When CaSO4·2H2O (space group C2/c, #15) is calculated with r2SCAN+rVV10, the hole density of states mass is 21 m_e, the effective density of valence states at 300 K is 2.3e+21 per cm³ and the distance to the next valence band is 0.00 eV. When P2Se3 (space group P21/c, #14) is calculated with r2SCAN+rVV10, the hole density of states mass is 3.4 m_e, the effective density of valence states at 300 K is 1.6e+20 per cm³ and the distance to the next valence band is 0.00 eV. We ran r2SCAN+rVV10 on C12H12Cu3N8 (space group P-1, #2) and found that its hole density of states mass is 2.2 m_e, its effective density of valence states at 300 K is 8.1e+19 per cm³, its distance to the next valence band of its spin is 0.45 eV and its distance to the valence top of the other spin is 0.07 eV. When C20H16Cd2N10O16 (space group P-1, #2) is calculated with r2SCAN+rVV10, the hole density of states mass is 13 m_e, the effective density of valence states at 300 K is 1.1e+21 per cm³ and the distance to the next valence band is 0.09 eV. When botallackite (Cu2(OH)3Cl) is calculated with r2SCAN+rVV10, the hole density of states mass is 4.5 m_e, the effective density of valence states at 300 K is 2.4e+20 per cm³ and the distance to the next valence band of its spin is 0.03 eV. When ordered InSe0.75S0.25 (space group Pmn21, #31) is calculated with r2SCAN+rVV10, the hole density of states mass is 1.1 m_e, the effective density of valence states at 300 K is 2.7e+19 per cm³ and the distance to the next valence band is 0.00 eV. When SnTeS4 (space group C2/m, #12) is calculated with r2SCAN+rVV10, the hole density of states mass is 1.2 m_e, the effective density of valence states at 300 K is 3.3e+19 per cm³ and the distance to the next valence band is 0.91 eV. We ran r2SCAN+rVV10 on ZrGeCl6 (space group C2/m, #12) and found that its hole density of states mass is 1.1 m_e, its effective density of valence states at 300 K is 3e+19 per cm³ and its distance to the next valence band is 1.20 eV.